[hybrid DFT (HSE06)] zinc-blende SiGe in F-43m, Ga on Si's site next to P on Ge's site, an ordered alloy, in its lowest form at each charge (remark: not checked against measurements): hydrostatic strain-induced shift in formation energy for charge state q = 0 at ΔV/V = -1.5% = -20 meV, hydrostatic strain-induced shift in formation energy for charge state q = 0 at ΔV/V = +1.5% = 18 meV, ΔE_f at -2% biaxial strain in the (001) plane, lowest-energy defect orientation, q = 0 = -39 meV, ΔE_f at +2% biaxial strain in the (001) plane, lowest-energy defect orientation, q = 0 = 26 meV, ΔE_form (-1% strain, uniaxial stress ∥ [110], q = 0, most stable orientation) = -10 meV, ΔE_form (+1% strain, uniaxial stress ∥ [110], q = 0, most stable orientation) = 6 meV
[LAK on r²SCAN geometries] low-density a-InGaZnO4 model with ρ = 4.75 g·cm⁻³, Zn atom (bonded to 3 O; 3.68 Å from the defect) at an O vacancy holding two H (charge 0; as two H on metals; the missing O was bonded to 2 In, 1 Ga and 1 Zn; nearest metals Zn at 2.0 Å, Ga at 2.4 Å, In at 2.5 Å, In at 2.5 Å and Ga at 3.3 Å) (remark: such values missed their lab check; a learned potential made the glass): ⁶⁷Zn NMR quadrupolar coupling parameter C_Q = -48.7 MHz
[hybrid DFT (HSE06)] monoclinic hafnium dioxide in P21/c, #14, molybdenum interstitial defect (Mo_i), charge +3, spin 1/2, about C1 symmetry, nucleus: Hf with 7 O at 2.06 to 2.21 Å, 2.89 Å from the atom with the most spin: site spin magnetisation (Voronoi-cell integration) = 0.045 electrons, p-orbital spin population in the atom's PAW sphere = 0.001 electrons, d-orbital spin population in the atom's PAW sphere = 0.032 electrons
[DD-r²SCAN] diamond cubic elemental silicon, cadmium interstitial defect (Cd_i), net magnetization 1 μB (q = +1), 0 μB (q = 0), metastable geometry for q = 0 (remark: one charge is never the lowest (negative U)): (0/+1) thermodynamic transition level above the valence band edge = 0.87 eV, (0/+1) thermodynamic transition level below the conduction band edge = 0.28 eV
[scalar-relativistic PBE0] pair of neutral Mg and Au atoms in vacuum, lowest electronic state found, relative to the separated-atom limit (remark: not checked against measurements): interatomic potential at 2 Å = -0.354 eV, interatomic potential at 2.2 Å = -1.364 eV
[ωB97X-D3(BJ)] gaseous PO2F, name: fluorodioxophosphorus: harmonic vibrational wavenumber (mode 1 of 6, in increasing order) = 436 1/cm, harmonic vibrational wavenumber (mode 2 of 6, in increasing order) = 446 1/cm, harmonic vibrational wavenumber (mode 3 of 6, in increasing order) = 448 1/cm, harmonic vibrational wavenumber (mode 4 of 6, in increasing order) = 914 1/cm, harmonic vibrational wavenumber (mode 5 of 6, in increasing order) = 1228 1/cm, harmonic vibrational wavenumber (mode 6 of 6, in increasing order) = 1514 1/cm
[RPBE] interstitial N atom at the commensurate interface between the Si-terminated (111) surfaces of NiSi2 and 3C-SiC, area per solute 1.13 nm², supercell with 9:13 surface cells, rotation angle 13.9°, in-plane strains in SiC of 2.9% and 2.9% (remark: the same calculation in r2SCAN missed its lab check; an idealized interface, with no sites tried inside the SiC; the conductor would break within itself first; includes a transfer of charge that parted faces wouldn't have): change in ideal work of separation per segregant atom, Rice-Wang thermodynamic model, segregant on the SiC fracture surface (negative if embrittling) = -0.76 eV
[DFT-PBEsol] metallic rhodium in Fm-3m, #225, tensile axis [111], superimposed isotropic tension held at 2 GPa, remaining stresses relaxed, with the hydrostatically expanded crystal as the stress and strain reference (remark: past the first instability in r2SCAN): tensile Cauchy stress σ at a strain of 25% = 40.2 GPa
[DFT (r2SCAN)] amorphous In-Ga-Zn oxide (In:Ga:Zn = 3:2:1), In atom (neighbours O at 2.15, 2.15, 2.15 and 2.31 Å; H at 2.19 Å; nearest metal Ga at 2.89 Å; 1.83 Å from the defect) at an O vacancy holding one H (charge 0; as H on metal; the missing O was bonded to 1 In, 2 Ga and 1 Zn; nearest metals In at 1.8 Å, Ga at 2.0 Å, Zn at 2.2 Å, Ga at 2.5 Å and Ga at 3.5 Å) (remark: a learned potential made the glass; it may ionize in a larger cell; this form is never the stable one in HSE06): s-orbital spin population in the atom's PAW sphere = 0.040 electrons, p-orbital spin population in the atom's PAW sphere = 0.030 electrons, d-orbital spin population in the atom's PAW sphere = 0.010 electrons
[RPBE//rev-vdW-DF2] SiClI2(ads) → SiI2(ads) + Cl(ads) on TiSi(210) (Si termination, b < c < a setting) (remark: not checked against measurements; a bond is so stretched that an adsorbate may be little more than its pieces): reaction energy with each species adsorbed separately = -0.06 eV
[scalar-relativistic MP2] pair of neutral Ru and La atoms in vacuum, lowest electronic state found, head-on collision, vs. center-of-mass energy (remark: not checked against measurements; far from CCSD(T), as second order isn't enough): turning-point distance for a collision energy of 10 eV = 1.534 Å
[RPBE on r²SCAN+rVV10 geometries] lone Mn atom on a substrate-free pristine 1T-SnS2 single layer (remark: not checked against measurements; assumes that the spin changes freely): ΔE‡ for passage through the sheet, relative to the landing site = 2.27 eV
[transition-state theory on r²SCAN+rVV10 (no better than guessing on published processes)] clean ruthenium (0001) versus OH-terminated amorphous SiO2 (4.1 OH/nm²), initial uptake of RuO4 after the inhibitor 1,3-dimethylimidazol-2-ylidene (100 Pa; a full layer wherever it stays), 10 Pa precursor partial pressure (remark: this method missed its lab check on sticking probabilities; first steps on ideal surfaces, not a film's selectivity; one patch of a glass that a learned potential made; the limits are for a further step that takes 1 s or no time; the slab has a lower form; this approach missed its lab check on selectivity; uptake on Ru(0001) may be too high; uptake on SiO2 may be too high): lower bound on log10 of the ratio of uptake rates, Ru(0001) to SiO2, at 350 °C = 9.1, maximum log10 ratio of uptake rates, Ru(0001) over SiO2, at 350 °C (upper bound) = 21.1
[DFT (LDA)] SnS-type GeS monolayer, under +4% uniaxial strain along the armchair direction, zigzag lattice constant fixed, relaxed from a polar initial structure (remark: not checked against measurements): armchair 2D stress σ_ac (positive = tensile) = 0.96 N/m, stress along the zig-zag direction (2D, positive for tension) = 1.09 N/m
[r²SCAN + a Boltzmann size-effect model] alpha-wolfram, single-crystalline, (110) top surface, I ∥ [1-11], specularity parameter p = 0 at all surfaces: ρ_film (5 nm, 295 K) = 9.60 μΩ cm, ρ_film (10 nm, 295 K) = 7.59 μΩ cm, ρ_film (20 nm, 295 K) = 6.37 μΩ cm
[r²SCAN-D4//ωB97X-D3(BJ)] gas-phase dissociative electron attachment e⁻ + CoCl2(NHMe2) → CoCl(NHMe2)⁻ (as loosely held pieces) + Cl (remark: not checked against measurements): thermochemical threshold at 0 K = 3.75 eV
[ωB97M-V//ωB97X-D3(BJ)] gas-phase dissociative ionization e⁻ + RuCpH(CO)2 → RuH(CO)2 + Cp⁺ + 2 e⁻ (remark: not checked against measurements): thermochemical threshold at 0 K = 12.84 eV
[DFT-PBEsol] periodic (111) heterostructure of alternating SrTiO3 and SrHfO3 perovskite layers, repeating sequence of 1 then 3 cation planes, unstressed cell (remark: not checked against measurements): energy with respect to 0.25 SrTiO3 + 0.75 SrHfO3 in their perovskite phases = 53.8 meV per formula unit
[r²SCAN + transition-state theory with a kT/h prefactor] regular Ge-Ge bond site in the near-interface region of Ge(001) with a nitrided GeO2 dielectric, 1.1 Å into the Ge from interface 2, total charge 0, reaction: among the atoms of Ge-Ge + H2O, a step that breaks Ge-Ge and O-H and forms Ge-H and Ge-H (remark: one path at one site in one model; a more direct path may be much lower; not checked against measurements): log10 of the zero-point-energy-corrected forward reaction frequency in Hz (s⁻¹) at 125 °C = -11.3, log10 of the zero-point-energy-corrected forward reaction frequency in Hz (s⁻¹) at 400 °C = -1.2, log10 k_r (s⁻¹, ZPE-corrected, T = 125 °C) = -1.3, log10 k_r (s⁻¹, ZPE-corrected, T = 400 °C) = 4.8
[r²SCAN+rVV10] hydrogenated amorphous silicon carbonitride (SiCN:H) with 39% H (modelled as Si36N22C28H54), reaction Si-C + H2S → Si-SH + H-C of one molecule with one Si-C bond, at one 1.84 Å bond picked as typical, with the attacked Si bonded to 2 N and 2 C, and the leaving C to 2 H and 2 Si at angles of 106°, 113° and 114° to the bond (remark: the glass is a bond-switching model): zero-point energy correction to the pre-reaction complex energy (relative to the free gas and the empty glass) = 0.10 eV, ZPE correction to the barrier measured from the separated reactants (free gas and empty glass) = 0.02 eV, ZPE(products) − ZPE(free reactant molecule) − ZPE(empty glass) = 0.18 eV
[DFT (r2SCAN)] amorphous mixed oxide of indium, gallium and zinc in the atomic proportions 1:3:6, Ga atom (with a share of the trapped electrons; neighbours O at 1.89, 1.95 and 2.02 Å; nearest metal Zn at 2.52 Å; 1.55 Å from the defect) at an O vacancy (charge 0; the missing O was bonded to 1 Ga and 3 Zn; nearest metals Zn at 1.5 Å, Ga at 1.5 Å, Zn at 2.0 Å, Zn at 2.3 Å and Zn at 3.4 Å) (remark: not checked against measurements; a learned potential made the glass; with the core hole its sign may differ): initial-state Ga 1s core-level binding energy shift relative to the Ga average in the defect-free film = 0.39 eV, initial-state contribution to the Ga 1s binding energy shift, referenced to the same atom with no defect present = 0.08 eV
[binary-encounter-Bethe (BEB) theory on Hartree-Fock orbitals with an ωB97M-V threshold] gaseous MoOS2, name: oxodisulfidomolybdenum (remark: not checked against measurements; Hartree-Fock's electronic state may differ from DFT's): total ionisation cross section σ_ion for 10 eV electrons = 0.137 Å², total ionisation cross section σ_ion for 12 eV electrons = 0.867 Å², total ionisation cross section σ_ion for 15 eV electrons = 2.69 Å², total ionisation cross section σ_ion for 20 eV electrons = 5.71 Å², total ionisation cross section σ_ion for 30 eV electrons = 9.46 Å², total ionisation cross section σ_ion for 50 eV electrons = 12.2 Å²
[rev-vdW-DF2 with HSE06 band edges] bixbyite indium sesquioxide in Ia-3, #206, lead substitutional on indium (Pb_In), at the 24d position, 6 × O at ⟨d⟩ = 2.19 Å, all Δμ = 0 relative to the elements (remark: not checked against measurements): ΔH_f (E_F = E_VBM + E_g/2) = 1.00 eV, q minimizing the formation energy E_f(q) at E_F = E_g/2 above the VBM = 1 e
[vdW-DF2] CH2 on a (2×2)-O overlayer at hcp hollows on Ru(0001), θ_O = 1/4 ML, molecular adsorption, coverage 0.99 nm⁻²: minimum C-Ru distance between adsorbate C and surface Ru = 2.09 Å